Task: estimate the PBE result for the (11-20) face of PtCu2 intermetallic (P-3m1) (4.0 Å film).
Answer: surface energy 1.76 J/m²

Task: estimate the LDA result for the (11-20) face of magnesium mercury sulfide (MgHgS2) (R3m) (6.1 Å film).
Answer: electron affinity 4.29 eV